First-principles data

Crystal & Symmetry & Method & Remark & Conduction-band effective mass [m0] \\
\hline
PNb$_{2}$VO$_{10}$ & #6 & PBE & doubtful & 3.57 \\